Calculated properties

1. Sc6RuGa2 in P-62m: r²SCAN site moments (Ga) -0.05 μB
2. CeOBr in P4/nmm: r2SCAN+rVV10 site moments (Ce) 0.94 μB
3. Cr2TaO6 in P-31m: r2SCAN+U site moments (Cr) 2.15 μB, site moments (Ta) 0.06 μB, site moments (O) -0.05 μB
4. Y2NiFeO6 in P21/c: r2SCAN+U site moments (Ni) 1.47 μB, site moments (Fe) 3.72 μB